{"compound": "Al4InP3As2", "space_group": "R3m, rhombohedral", "method": "GGA-PBEsol", "K0 [GPa]": 76}
{"compound": "AgY2Cd", "space_group": "P4/mmm, tetragonal", "method": "PET-MAD-S 1.6 (machine-learned potential)", "K0 [GPa]": 64}
{"compound": "BSiGeP", "space_group": "Cc, monoclinic", "method": "MACE-MPA-0 (machine-learned potential)", "K0 [GPa]": 113}
{"compound": "Al3GaInAs5", "space_group": "Imm2, orthorhombic", "method": "HSE06", "K0 [GPa]": 71}
{"compound": "Mn4Ce4Si3Ge", "space_group": "I4mm, tetragonal", "method": "GGA-PBEsol", "K0 [GPa]": 93}
{"compound": "CdSbP", "space_group": "C2", "method": "GGA-PBEsol", "K0 [GPa]": 40}
{"compound": "Ga2Au2P2SbAs", "space_group": "P2, monoclinic", "method": "GGA-PBEsol", "K0 [GPa]": 71}
{"compound": "BaAg2SiTe3Se", "space_group": "Cm", "method": "SevenNet-0 (machine-learned potential)", "K0 [GPa]": 32}
{"compound": "Zr2TiSe3S3", "space_group": "P1, triclinic", "method": "rVV10", "K0 [GPa]": 37}
{"compound": "AlGaSb2", "space_group": "C2/m, monoclinic", "method": "GGA-PBEsol", "K0 [GPa]": 50}
{"compound": "Ti5NbC6", "space_group": "P-3m1, trigonal", "method": "PET-OMat-S (machine-learned potential)", "K0 [GPa]": 252}
{"compound": "ScAuO3", "space_group": "Cmmm", "method": "MACE-MPA-0 (machine-learned potential)", "K0 [GPa]": 122}